{"formula": "amorphous In-Ga-Zn oxide (In:Ga:Zn = 5:1:3)", "case": "O atom (bonded to 3 In; 3.57 Å from the defect) at an O vacancy holding one H (charge -1; as H on metal; the missing O was bonded to 2 In and 2 Zn; nearest metals In at 1.6 Å, In at 2.0 Å, Zn at 2.1 Å, Zn at 3.2 Å and Zn at 3.5 Å)", "xc": "DFT (r2SCAN)", "remark": "not checked against measurements; a learned potential made the glass; metals trap two of the electrons, and in HSE06 such forms are almost never as stable as charge +1; without the cell's charged background, about 0.2 eV higher per unit of positive charge; with the core hole its sign may differ", "initial-state oxygen 1s core-electron binding energy minus its mean value in the film without defects [eV]": -0.76, "O 1s BE shift (initial state only, same atom, defective minus pristine) [eV]": -0.23}
{"formula": "atomic N adsorbed on hydroxylated α-Al2O3(1-102), with 4.1 terminal OH and 4.1 bridging OH per nm²", "case": "coverage 0.82 per nm²", "xc": "r2SCAN+rVV10", "remark": "at best metastable, as a reacted form is lower in r2SCAN+rVV10; a bond of the surface opens", "E_def,surf [eV]": 1.77, "adsorbate-slab interaction energy, excluding deformation energies [eV]": -2.91, "Ec^nl contribution to E_ads [eV]": -0.11, "change in vibrational zero-point energy (ZPE) due to adsorption [eV]": 0.10, "highest harmonic wavenumber of the adsorbate [cm^-1]": 1024}
{"formula": "wurtzite gallium mononitride", "case": "(Mn_Ga–Beᵢ) defect complex, in its lowest form at each charge", "xc": "DD-r2SCAN", "remark": "the pair may not be bound; not checked against measurements", "(+2/+3) triple donor level above the valence band [eV]": 0.23, "∂(ε(+3/+2) − E_VBM)/∂P [meV/GPa]": 2, "pressure coefficient of EC − ε(+3/+2) [meV/GPa]": 36}
{"formula": "Ir(111) with no preadsorbed species", "case": "band of the skeletal bend at CH bonded to two C and Pt (mixed with the skeletal bend at Pt bonded to eight C; bend of CH bonded to two C and Pt; one mode per cell) at the reacting site after the step Pt(MeCp)Me3 → C9H15Pt* + H* (Pt(MeCp)Me3 dissociates at a C-H bond of the ring's methyl), 1.0 nm² cell", "xc": "DFT (PBEsol)", "remark": "not checked against measurements; the product may have lower forms", "absolute IR intensity A per cell (E-field perpendicular to the surface) [km/mol]": 0.0}
{"formula": "gaseous Ta(NtBu)Br", "case": "name: bromo(tert-butylimido)tantalum", "xc": "G0W0@ωB97X-D3(BJ)//ωB97X-D3(BJ)", "remark": "not checked against measurements; a ground state's spin is unsure; spin-contaminated", "EB of occupied level 7 (numbered from the HOMO, degenerate levels grouped) [eV]": 13.2, "EB of occupied level 8 (numbered from the HOMO, degenerate levels grouped) [eV]": 14.0, "EB of occupied level 9 (numbered from the HOMO, degenerate levels grouped) [eV]": 15.3, "EB of occupied level 10 (numbered from the HOMO, degenerate levels grouped) [eV]": 15.5, "EB of occupied level 11 (numbered from the HOMO, degenerate levels grouped) [eV]": 17.8, "EB of occupied level 12 (numbered from the HOMO, degenerate levels grouped) [eV]": 22.4}
{"formula": "an intermediate of the gas-phase reaction Si(OCH3)3(CH2CH2CH3) + cyclo[NHSiH2NHSiH2] → Si(OCH3)2(CH2CH2CH3)(NHSiH2NHSiH2OCH3)", "case": "singlet, with both the old and the new bonds; second reactant: a molecular model of a silazane ring of two Si; surface modeled: silicon nitride", "xc": "ωB97M-V//ωB97X-D3(BJ)", "remark": "not checked against measurements; a structure keeps a stray imaginary mode", "enthalpy relative to the separated reactants at 298 K [kJ mol⁻¹]": 10.2}
{"formula": "one bromine atom introduced into the amorphous Ta₂N structure", "case": "in one cell, at the highest saddle of the easiest endless path, with nearby atoms Ta 2.47, Ta 2.51, Ta 2.52, Ta 2.56, Ta 2.58, Ta 2.76 Å away", "xc": "DFT (r2SCAN)", "remark": "a learned potential made the glass; no mode is imaginary here, as the unstable one also moves the host", "vibrational frequency ν_min of Br (lowest of 3 modes, fixed host) [cm^-1]": 148, "vibrational wavenumber of Br in the frozen host (intermediate of three modes) [cm^-1]": 240, "ω_max of the three Br vibrational modes in the frozen-host approximation [cm^-1]": 256}
{"formula": "ordered Mg₀.₅Zn₀.₅Se", "sg": "P4̄m2", "case": "point defect Moᵢ, an ordered alloy, in the growth that favours it most, with chemical potentials relative to the elements of 0 eV for Mo", "xc": "r2SCAN+rVV10 with HSE06 band edges", "remark": "a lower state may be missing; not checked against measurements", "defect formation energy at the valence band maximum (q = +2) [eV]": 0.84, "defect formation energy at the valence band maximum (q = +1) [eV]": 2.38, "defect formation energy at the valence band maximum (q = 0) [eV]": 4.85, "defect formation energy at the valence band maximum (q = -1) [eV]": 7.59, "defect formation energy at the valence band maximum (q = -2) [eV]": 11.36, "formation energy with the Fermi level at midgap [eV]": 3.79}
{"formula": "(111) face of β-PbF₂", "case": "reaction Pb(NMe2)* + F* + HNMe2(g) → Pb(NMe2)2* + HF(g) at a top Pb atom (originally bonded to 7 F), 1.35 nm² cell", "xc": "ωB97M-V//r2SCAN+rVV10", "remark": "not checked against measurements; may include a rearrangement of the surface", "ΔE of ligand uptake [eV]": 1.29}
{"formula": "ferroelectric o-phase (Pca21) Hf₀.₅Zr₀.₅O₂ (001) layer between two grounded Mo (110) contacts", "case": "8 cation planes thick, ordered alloy, bcc Mo strained to fit the film, abrupt single-domain model, polarization counted from cubic fluorite, polarized from bottom to top, with one added H atom between cation planes 3 and 4 from the bottom, one per 79 Å², neutral cell, planes counted from the interface that the polarization points away from", "xc": "r2SCAN+rVV10", "remark": "not checked against measurements", "DOS at the Fermi level in cation layer 7 [per eV per cation]": 0.0088, "DOS at the Fermi level in cation layer 8 [per eV per cation]": 0.16}
{"formula": "ordered Hf₀.₅Zr₀.₅O₂", "sg": "Pc", "case": "(La_Hf–Ta_Hf) defect complex, polar orthorhombic phase, Hf and Zr in alternate (001) planes, charge 0, atom: O with 1 Ta at 1.88 Å, 1 Zr at 2.22 Å and 1 La at 2.43 Å, 1.9 Å from the defect", "xc": "PBEsol ΔSCF on r2SCAN geometries", "remark": "such values missed their lab check", "O 1s core-level shift relative to the same site in the perfect crystal [eV]": 0.31, "O 1s core-level binding energy shift relative to the average over O sites in the perfect crystal [eV]": 0.08}
{"formula": "reaction SiCl* → Cl* + Si* on Ru/Si-terminated CsCl-type RuSi(110) precovered with 14.4 Si per nm²", "case": "0.97 nm² cell", "xc": "rev-vdW-DF2", "remark": "this method missed its lab check on clean surfaces' barriers; the surface itself rearranges; an adsorbed state may be short-lived; the barrier may be too high, as the path starts above the reactants' lowest state; the saddle has no imaginary mode on a rigid slab", "activation energy from the adsorbed reactant [eV]": 1.07, "reverse barrier height, Eb,rev, from products at infinite separation on the surface [eV]": 1.05}